Simulation summary

GaInPd2 in P4/mmm | HISS | θD from elastic constants: 272.4 K
BaFTe2Y in P4/mmm | PBEsol | θD from elastic constants: 235.9 K
Cl6MgScTl in P312 | PBEsol | θD from elastic constants: 178.9 K
GaScZr in I4mm | HSE06 | θD from elastic constants: 350.2 K
Ba4Pt in P2/m | PBEsol | θD from elastic constants: 99.45 K
La2Zn in Cmcm | PBEsol | θD from elastic constants: 188.0 K
La2PTe in R-3m | HSE06 | θD from elastic constants: 270.8 K
C2HfTi in Pmmn | PBEsol | θD from elastic constants: 649.6 K